DFT results

* Pd6Pt (space group C2/m, #12), at the lattice parameters of Rh6Pt: DFT (r2SCAN) density of states within about 0.2 eV of the Fermi level 1.821 states/eV per atom, shear modulus (Hill average) 65.02 GPa, Young's modulus (Hill average) 181.3 GPa, Poisson's ratio (Hill average) 0.394, longitudinal speed of sound in a polycrystal 5.125 km/s, transverse speed of sound in a polycrystal 2.141 km/s
* Ac2LiOsSe6 (space group Fm-3m, #225): TPSS density of states within about 0.2 eV of the Fermi level 0.969 states/eV per atom
* CrInPt6 (space group P4/mmm, #123): PBEsol+SOC density of states within about 0.2 eV of the Fermi level 1.025 states/eV per atom, largest spin moment on one atom 2.426 μB, largest orbital moment on one atom, in size 0.141 μB
* VRh3 (space group Pm-3m): hybrid DFT (HSE06) density of states within about 0.2 eV of the Fermi level 0.367 states/eV per atom, mean Fermi velocity 7.352 10⁵ m/s
* Pb4Ge3Sn (space group Cmm2): optPBE-vdW density of states within about 0.2 eV of the Fermi level 0.265 states/eV per atom
* hexagonal Ni3Sn, +2% strain applied along the [0001] axis: DFT (PBEsol) density of states within about 0.2 eV of the Fermi level 0.619 states/eV per atom, energy relative to the unstrained cell 3.931 meV/atom, uniaxial stress, positive in tension 5.027 GPa
* MgPt4Zn3 (space group I4/mmm, #139), (100)-plane biaxial strain: +2.4%, cell clamped out of plane: SOGGA density of states within about 0.2 eV of the Fermi level 0.239 states/eV per atom, energy relative to the unstrained cell 18.92 meV/atom, mean in-plane stress, positive in tension 8.588 GPa
* GeSbTe3 (space group P21/m, #11), applied [010]–[100] shear of +0.75%: rev-vdW-DF2 (remark: doubtful) density of states within about 0.2 eV of the Fermi level 0.595 states/eV per atom
* CGaV2 (space group R-3m, #166): DFT (PBEsol) density of states within about 0.2 eV of the Fermi level 0.606 states/eV per atom, mean Fermi velocity 3.201 10⁵ m/s
* Se2TeTi (space group Pm, #6), +2.4% strain applied along the [100] axis: mBEEF (remark: doubtful: the average over energy may be far from the value at the Fermi level itself, and can even change the other way) density of states within about 0.2 eV of the Fermi level 0.164 states/eV per atom
* C2Sn2TiZr3 (space group P3m1, #156): r²SCAN+SOC density of states within about 0.2 eV of the Fermi level 0.415 states/eV per atom
* Al3Cu2Sc (space group P6/mmm, #191): r²SCAN+SOC density of states within about 0.2 eV of the Fermi level 0.261 states/eV per atom
* Se6SnTaZr (space group Cm, #8): rVV10 density of states within about 0.2 eV of the Fermi level 0.293 states/eV per atom
* CuMg2Zr (space group P4/mmm, #123): DFT (r2SCAN) density of states within about 0.2 eV of the Fermi level 0.709 states/eV per atom, mean Fermi velocity 5.011 10⁵ m/s, energy relative to the I4/mmm structure 95.26 meV/atom
* NbPd4Pt2Zr (space group P4/mmm, #123): DFT (r2SCAN) density of states within about 0.2 eV of the Fermi level 0.795 states/eV per atom
* La2Ru3CoAl4 (space group P-4m2), on the lattice of La2Ru3CoGa4: DFT (r2SCAN) density of states within about 0.2 eV of the Fermi level 0.446 states/eV per atom, shear modulus (Hill average) 29.64 GPa, Young's modulus (Hill average) 81.71 GPa, elastic constant C11 171.0 GPa, elastic constant C12 109.8 GPa, elastic constant C13 75.21 GPa